Simulation summary

formula, space group, system, theory, remark, result
rock-salt chromium nitride, -, "Au_Cr defect, 1/16 substitution", LDA, not the ground state, N(E) within ~0.4 eV of E_F 1.040 states/eV per atom; degree of spin polarisation around E_F 51.74 %; total magnetization of the cell 33.04 μB; highest spin moment of any atom 2.251 μB
C4Hf2TiW, R3m, "P_C defect (next to 3 Hf and 3 W), 1/16 substitution", r2SCAN+D3(BJ), -, N(E) within ~0.4 eV of E_F 0.175 states/eV per atom
Co2NiPt3Si6, Pm, -, r²SCAN, -, N(E) within ~0.4 eV of E_F 0.263 states/eV per atom; ΔE_mix vs. P21/m CoNi2Si3 and P21/m CoPt2Si3 12.44 meV per atom
Ga2Pt2Zn, P-3m1, "Ag_Pt defect, 5.56% Ag-doped", MS-PBEl, -, N(E) within ~0.4 eV of E_F 0.308 states/eV per atom
C15 Laves phase TaV2, -, "Cd_Ta defect, 1/8 substitution", LDA, -, N(E) within ~0.4 eV of E_F 1.016 states/eV per atom
NiAs-type cobalt monoantimonide, P6_3/mmc, -, r2SCAN+SOC, -, N(E) within ~0.4 eV of E_F 0.675 states/eV per atom
ScMn4Al8, C2/m, "Zn substituting for Al (12-fold site), 1 in 16", r2SCAN+SOC, -, N(E) within ~0.4 eV of E_F 0.605 states/eV per atom
C2PtTi3, P6_3/mmc, "B_C defect, 1/16 substitution", r2SCAN+D3(BJ)+SOC, -, N(E) within ~0.4 eV of E_F 0.507 states/eV per atom
SnGe4Si, P1, -, r2SCAN+rVV10+SOC, -, N(E) within ~0.4 eV of E_F 0.034 states/eV per atom
La5Pb3Se, P6_3/mcm, "neutral C_i defect, 36-site supercell", HSE06, -, N(E) within ~0.4 eV of E_F 0.416 states/eV per atom
InIrO4, P2_1/c, "Cl_O defect (next to 2 In and 1 Ir), 1/16 substitution", HSE06, -, N(E) within ~0.4 eV of E_F 0.160 states/eV per atom
AuPd6Sn12, R-3, "neutral Au_i defect, 38-site supercell", TM, doubtful, N(E) within ~0.4 eV of E_F 0.447 states/eV per atom
Br2Cs2I4Nb, I4/mmm, -, HSE03, -, N(E) within ~0.4 eV of E_F 0.404 states/eV per atom
Al7Ni, Fm-3m, "neutral V_Ni defect, 64-site supercell", LDA, doubtful, N(E) within ~0.4 eV of E_F 0.450 states/eV per atom
Ba3Pd2Pt7, C2/m, "neutral Ba_i defect, 36-site supercell", r2SCAN+SOC, -, N(E) within ~0.4 eV of E_F 0.482 states/eV per atom
Al3Cu3NbTa, P4mm, "Co_Cu defect (next to 2 Al, 6 Cu, 2 Nb and 2 Ta), 1/12 substitution", LDA, -, N(E) within ~0.4 eV of E_F 0.593 states/eV per atom